hydroxylated m-HfO2(-111) with 2.3 μ1-OH and 2.3 bridging OH per nm², ordered monolayer of the silanetriol C8H20O3Si (O-H* + R-Si(OH)3 → O-Si(OH)2R* + H2O, R = octyl), Γ = 2.29 molecules nm⁻², 1/cell / rev-vdW-DF2 (remark: the silanes aren't cross-linked; protons moved, so the layer isn't quite the equation's product; includes a rearrangement of the surface) / number of tail bonds in the gauche conformation: 0 per cell / mean number of surface anchoring bonds: 2 per molecule / bond length between the molecule's anchoring Si atom and the substrate O: 1.64 Å / bond length between the molecule's anchoring O atom and the substrate Hf: 2.16 Å